{"formula": "Rb2NdPuO6", "sg": "Fm-3m", "xc": "HSE06 hybrid DFT", "remark": "4f levels left out", "theoretical band gap [eV]": 3.23}